DFT results

We ran r²SCAN+rVV10 on the reaction O-V(NMe2)3* + H2O + H2O → O-V(NMe2)2(OH)* + HNMe2 + H2O (co-reactant's ligand exchange; following O-H* + V(NMe2)4 → O-V(NMe2)3* + HNMe2; the grafted V is bonded to one O of the surface) on α-cristobalite SiO2(101) surface with a single-silanol density of 4.9 nm⁻² (1.63 nm² cell) (remark: the reference surface isn't in its lowest form; the reference surface relaxed to a lower form) and found that its H-O distance at the transition state (a bond that the reaction forms) is 1.47 Å, its H-N distance at the transition state (a bond that the reaction forms) is 1.36 Å, its V-O distance at the transition state (a bond that the reaction forms) is 2.16 Å, its O-H distance at the transition state (a bond that the reaction breaks, shorter of two) is 1.04 Å, its O-H distance at the transition state (a bond that the reaction breaks, longer of two) is 1.15 Å and its V-N distance at the transition state (a bond that the reaction breaks) is 2.04 Å.